Within r2SCAN shifted to the HSE06 gap, rhombohedral InSc$_{3}$Li$_{4}$S$_{8}$ (R$\bar{3}$m) is found to have a calculated E$_{onset}$ − E$_{g}$ of 0.11 eV, a direct absorption edge (α = 10 μm⁻¹) of 3.36 eV, a 589 nm absorption coefficient due to k-conserving transitions of 0.00 per μm and a limiting efficiency of a 0.5-micrometre-thick solar cell based on the direct absorption spectrum of 12.4 %. tetragonal AgPd$_{3}$Zr$_{6}$Hf$_{2}$ (P4/mmm) was studied in r²SCAN, where its L* equals 82, its redness (a*) equals 2, its b* (CIELAB color) equals 2 and its C*$_{ab}$ equals 3. monoclinic C$_{9}$H$_{10}$O$_{4}$ (P2$_{1}$) was studied in r2SCAN+rVV10, where its shortest H–O distance equals 0.99 Å, its shortest C–H distance equals 1.08 Å and its shortest C–O distance equals 1.22 Å. Within r2SCAN+rVV10, Sn5TeSe4 (I4) is found to have an E_above_hull of 44 meV per atom, an atomisation energy per atom of 3.46 eV/atom, a density ρ of 6.10 g/cm^3 and a ΔH$_{f}$ (incl. SOC) of -0.385 eV/atom. Within r²SCAN, trigonal V$_{3}$NbC$_{2}$P$_{2}$ (P3m1) is found to have an enthalpy of formation of -0.78 eV/atom. Within r²SCAN, tetragonal PdIr$_{3}$Ca$_{2}$Si$_{4}$ (P$\bar{4}$m2) is found to have a shortest Ir–Si distance of 2.39 Å, a shortest Pd–Si distance of 2.44 Å and a shortest Ca–Ir distance of 3.13 Å. orthorhombic Pt$_{2}$YbSi (Pnma) was studied in r²SCAN, where its average Bader volume per Yb atom equals 14.2 Å³, its average Bader volume per Pt atom equals 21.6 Å³ and its average Bader volume per Si atom equals 11.5 Å³. Within r2SCAN+rVV10, monoclinic BaGeSe$_{3}$ (C2/m) is found to have an elastic tensor component C$_{11}$ of 33.3 GPa, an elastic tensor component C$_{12}$ of 20.2 GPa, an elastic tensor component C$_{13}$ of 27.7 GPa, an elastic tensor component C$_{22}$ of 71.0 GPa, an elastic tensor component C$_{23}$ of 25.0 GPa and an elastic tensor component C$_{33}$ of 43.2 GPa. Within r²SCAN, orthorhombic PtPd$_{3}$Mg$_{2}$ (Cmmm) is found to have a bare conduction-electron plasma energy E$_{p}$ of 5.15 eV, a lowest of the three principal unscreened plasma energies of 4.32 eV, a negative of the ratio of the real to the imaginary part of the permittivity at 633 nm of 0.32, a solar absorptance α$_{s}$ (opaque) of 35 %, a VLT (10 nm film) of 24 % and a bandwidth of hyperbolic dispersion of 0.00 eV. Within r²SCAN, tetragonal BiRh$_{4}$Sr$_{2}$As$_{3}$ (P$\bar{4}$m2) is found to have a mean Bader effective charge Q$_{B}$ of Sr of 1.40 e, a mean Bader effective charge Q$_{B}$ of Rh of -0.51 e, a mean Bader effective charge Q$_{B}$ of Bi of 0.29 e and a mean Bader effective charge Q$_{B}$ of As of -0.35 e. Within r²SCAN, Ti2PtZn2 (I4/mmm) is found to have a Ti 3d electron count per atom (filled states) of 3.0, an occupied Ti 3d band center relative to the Fermi level of -1.81 eV, a Pt 5d electron count per atom (filled states) of 8.9, an occupied Pt 5d band center relative to the Fermi level of -4.17 eV, a Zn 3d electron count per atom (filled states) of 10 and an occupied Zn 3d band center relative to the Fermi level of -7.55 eV. Within r2SCAN+rVV10, monoclinic PdCdBr$_{5}$ (C2/c) is found to have a reflectivity for light of wavelength 450 nm of 19 %, a reflectivity for light of wavelength 550 nm of 29 %, a reflectivity for light of wavelength 633 nm of 34 % and a reflectivity for light of wavelength 650 nm of 34 %.